{"formula": "PtSn4", "sg": "Ccce", "case": "r2SCAN structure, axes c < a < b", "xc": "PBEsol", "average Fermi velocity [×10⁵ m/s]": 7.33}
{"formula": "rock salt scandium monoselenide", "case": "DFT-r2SCAN optimised crystal structure", "xc": "LAK", "remark": "the lattice has imaginary phonons at 295 K in one or more functionals", "average Fermi velocity [×10⁵ m/s]": 7.11}
{"formula": "Pt2Al3", "sg": "#164", "case": "DFT-r2SCAN optimised crystal structure", "xc": "PBEsol", "average Fermi velocity [×10⁵ m/s]": 10.3}
{"formula": "ZrBi2", "sg": "#58", "case": "relaxed using the r2SCAN functional, c the shortest axis and b the longest", "xc": "r2SCAN", "remark": "without dispersion, so weakly bound layers or chains may lie too far apart", "average Fermi velocity [×10⁵ m/s]": 3.78}
{"formula": "ScZn12", "sg": "#139", "case": "DFT-r2SCAN optimised crystal structure", "xc": "r2SCAN", "average Fermi velocity [×10⁵ m/s]": 10.5}
{"formula": "RbIn4", "sg": "#139", "case": "DFT-r2SCAN optimised crystal structure", "xc": "r²SCAN + spin-orbit coupling", "average Fermi velocity [×10⁵ m/s]": 9.22}
{"formula": "LaNi4B", "sg": "#191", "case": "DFT-r2SCAN optimised crystal structure", "xc": "PBEsol", "average Fermi velocity [×10⁵ m/s]": 3.69}
{"formula": "Li2Ga", "sg": "#63", "case": "relaxed using the r2SCAN functional, c the shortest axis and b the longest", "xc": "PBEsol", "average Fermi velocity [×10⁵ m/s]": 8.81}